First-principles data

4H-SiC (space group P63mc), Ga on Si's site next to interstitial F, 4H polytype, charge -1, spin 1/2, on the hexagonal site of Si, about C1 symmetry, nucleus: Si with 1 F at 1.79 Å and 4 C at 1.89 to 1.94 Å, 1.89 Å from the atom with the most spin / DD-PBE0 on HSE06 geometries (remark: this charge is never the stable one; the isotropic part lacks core polarization) / isotropic ²⁹Si hyperfine coupling a: 20.9 MHz / axial ²⁹Si hyperfine coupling b (A∥ = a + 2b): 0.73 MHz
diamond cubic Si (space group Fd-3m), complex formed by vanadium at an interstitial site and a substitutional Au dopant, charge +1, spin 1/2, about C2v symmetry, nucleus: Si with 4 Si at 2.33 to 2.42 Å and 1 V at 2.47 Å, 2.47 Å from the atom with the most spin, mean of 2 alike / r²SCAN on HSE06 geometries (remark: the ground state is unsure; may be spin-contaminated; rough, as it's sensitive to the k-mesh; the isotropic part lacks core polarization) / isotropic ²⁹Si hyperfine coupling a: 45.1 MHz / axial ²⁹Si hyperfine coupling b (A∥ = a + 2b): 2.23 MHz